- amorphous SiO2 with 4.1×10¹⁴ OH/cm², reaction [C2H2N3]* + Ru(tmm)(CO)3 → [C2H2N3]Ru(tmm)(CO)2* + CO (Ru(tmm)(CO)3 = tricarbonyl(trimethylenemethane)ruthenium) at a full inhibitor layer of 1,2,4-triazole (bound by triazole + OH* → C2H2N3* + H2O; 3.4 per nm²), less one molecule per cell,, cell footprint 1.45 nm²: rev-vdW-DF2//r2SCAN+rVV10 (remark: not checked against measurements; from a constrained structure, not a true saddle; one patch of a glass that a learned potential made; the slab has a lower form) E_TS − E(separated reactants) 1.33 eV, energy barrier with respect to the adsorbed state 1.94 eV
- clean (0001) surface of ruthenium, reaction Ru(tmm)(CO)3 → C7H5O3Ru* + H* (by C-H scission; Ru(tmm)(CO)3 = tricarbonyl(trimethylenemethane)ruthenium) at a full inhibitor layer of acetic acid (bound by AcOH → C2H3O2* + ½ H2; 7.6 per nm²), cell footprint 1.57 nm²: r2SCAN+rVV10 (remark: not checked against measurements; from a constrained structure, not a true saddle; the inhibitors move aside, over an unknown barrier) E_TS − E(separated reactants) 5.09 eV, energy barrier with respect to the adsorbed state 5.48 eV, E_TS(inhibited) − E_TS(uninhibited), each at its best site 8.72 eV
- clean (110) surface of tungsten, reaction MoCp2H2 → MoH(C5H5)2* + H* (MoCp2H2 = bis(cyclopentadienyl)dihydridomolybdenum) at a full inhibitor layer of acetic acid (bound by AcOH → C2H3O2* + ½ H2; 7.4 per nm²), cell footprint 1.48 nm²: r2SCAN+rVV10 (remark: not checked against measurements; from a constrained structure, not a true saddle; the inhibitors move aside, over an unknown barrier) E_TS − E(separated reactants) 4.93 eV, energy barrier with respect to the adsorbed state 5.45 eV, E_TS(inhibited) − E_TS(uninhibited), each at its best site 10.00 eV
- amorphous HfO2 with 6.7×10¹⁴ OH/cm², reaction [CH3O3S]* + HfCp(NMe2)3 → NMe2* + [CH3O3S]Hf(C5H5)(NMe2)2* (HfCp(NMe2)3 = (cyclopentadienyl)tris(dimethylamido)hafnium) at a full inhibitor layer of methanesulfonic acid (bound by MeSO3H + OH* → CH3SO3* + H2O; 4.2 per nm²), cell footprint 1.19 nm²: optB88-vdW//r2SCAN+rVV10 (remark: not checked against measurements; from a constrained structure, not a true saddle; one patch of a glass that a learned potential made) E_TS − E(separated reactants) 0.91 eV, energy barrier with respect to the adsorbed state 1.90 eV
- β-Si3N4(0001) with 6.0 OH and 6.0 NH per nm², etch step (*N)2SiF2 + HF(g) + NH3(g) → (*N)SiF3 + *NH + NH3(g) (HF breaking the Si-N back bond, with NH3 as the proton's relay; once the site has reacted with 1 HF; the site also has a dative bond to *NH2), 1.50 nm² cell: rev-vdW-DF2//r2SCAN+rVV10 (remark: r2SCAN+rVV10 missed its lab check on barriers; a higher saddle may lie on the way; a lower path may exist; the saddle covers only a later part of the step; the surface is metastable, as it has a lower form) relative TS energy (separated reactants = 0) -0.05 eV
- amorphous Al2O3 with 7.2 OH per nm², reaction [C4H7O2]* + MoO2Cl2 → Cl* + [C4H7O2]MoO2Cl* at a full inhibitor layer of butanoic acid (bound by nPrCOOH + OH* → C4H7O2* + H2O; 4.5 per nm²), 1.11 nm² cell: HSE06-D3(BJ)//r2SCAN+rVV10 (remark: not checked against measurements; an unconfirmed saddle; one patch of a glass that a learned potential made; the slab has a lower form) E_TS − E(separated reactants) 0.70 eV, energy barrier with respect to the adsorbed state 1.25 eV